{"compound": "Pu3Li4AsS8", "space_group": "R-3m", "method": "r²SCAN", "enthalpy of formation [eV atom⁻¹]": -1.6}
{"compound": "Pb3HgGd2", "space_group": "Cmmm", "method": "r²SCAN", "(ρλ)_max (worst transport axis) [×10⁻¹⁶ Ω m²]": 24.4}